Computed values

Sb_Cu in a-Cu₅₀Ta₅₀, unweighted average over sites by PBEsol on r²SCAN geometries (remark: the same calculation in r2SCAN missed its lab check; a learned potential made the glass; only 1 site gave a value; sites were chosen for an easy hop of the host's atom) -> activation energy of the vacancy hop relative to that of Cu itself (difference in barriers minus vacancy binding) -0.17 eV
Si on Cu's site in amorphous Cu50Zr50, mean over sites by r2SCAN meta-GGA (remark: this method missed its lab check; a learned potential made the glass; only 1 site gave a value; sites were chosen for an easy hop of the host's atom) -> activation energy of the vacancy hop relative to that of Cu itself (difference in barriers minus vacancy binding) 0.11 eV